DFT results

ordered In0.5Al0.5P in P-4m2, C incorporated on the P sublattice (C_P)
functional: DD-RSH-CAM
remark: this charge state isn't settled
shortest C–Al bond length, q = 0: 2.00 Å
off-center displacement of C (charge state 0): 0.06 Å